{"compound": "MgCdZn2", "space_group": "I-4m2", "method": "hybrid DFT (HSE06)", "remark": "doubtful: it includes the strain energy of another functional's geometry", "ΔH_f [eV per atom]": 0.01}